BaSrTiPbO6 (space group Pmm2, orthorhombic)
functional: DFT (PBE)
volume: 15 Å³/atom

MoReS2Te2 (space group Imm2), +2% biaxial strain in the (001) plane
functional: DFT (PBEsol)
N(E) within ~0.4 eV of E_F: 0.400 states/eV per atom
E_strain: 3.439 meV per atom
average of the two in-plane principal stresses (tension taken as positive): 1.105 GPa

ordered In0.5Al0.5As0.5P0.5 (space group Pmm2, orthorhombic), -1% uniaxial strain along [100]
functional: DFT (PBEsol)
volume: 24 Å³/atom

MgCd7S6Se2 (space group P3m1)
functional: PET-MAD-S 1.6 (machine-learned potential)
remark: without LO-TO splitting
highest-frequency Γ mode without LO–TO splitting: 369 1/cm

ordered Zr0.5Ti0.5Se2 (space group P-3m1, trigonal), on the lattice of ZrSnSe4
functional: DFT (PBE)
remark: doubtful
N(E) within ~0.4 eV of E_F: 0.253 states/eV per atom

Cu3Au-type Ni3Pt
functional: DFT (PBE)
volume: 12 Å³/atom

BaTiO3 (space group Amm2)
functional: SCAN
computed smallest direct gap: 2.986 eV
lab value: BaTiO3 (tetragonal, P4mm): smallest direct gap = 3.05 eV (single crystal, 298 K, from k^2 extrapolation, optical absorption edge)

ordered Hf0.25Ti0.75O2 (space group C222, orthorhombic), at 12 GPa
functional: GFN1-xTB (tight binding)
volume: 10 Å³/atom

ordered SbAsSe1.5Te1.5 (space group Pm, monoclinic)
functional: DFT-LDA
formation energy per atom: -0.1 eV per atom

Ga3P2As (space group P3m1, trigonal), +1.6% biaxial strain in the (0001) plane, other dimensions held
functional: PBE+D3
average electron effective mass: 0.09 m0

Zn4S3O (space group P3m1, trigonal), +1% biaxial strain in the (0001) plane
functional: DFT (PBEsol)
computed smallest direct gap: 0.838 eV

Ba3ZrSn2O9 (space group P-3m1, trigonal)
functional: r2SCAN meta-GGA
remark: without LO-TO splitting
highest-frequency Γ mode without LO–TO splitting: 775 1/cm